silver cobalt chromium fluoride (AgCoCrF6) in P-31c / HSE06 / computed VBM–CBM gap 4.71 eV
cesium potassium cadmium hydride (CsK3Cd2H8) in P-3m1 / HSE06 / computed VBM–CBM gap 3.66 eV